Simulation summary

HSE06 gives MgZn3S2Se2 in C2, monoclinic (remark: doubtful: it includes the strain energy of another functional's geometry) an alloy formation enthalpy from the I-42d parent compounds Mg2SSe and Zn2SSe of 6.231 meV per atom.